Calculated properties

cubic ScCuPb (space group F4̄3m) / r2SCAN / formation energy: -0.42 eV per atom
cubic La₄Mn₃I (space group Im3̄m) / PBE / largest atomic moment: 3.78 μB / magnetisation: 0.48 T / size of the spin polarisation at Fermi level: 55 % / lead of parallel spins over the best other order: 40.5 meV per magnetic atom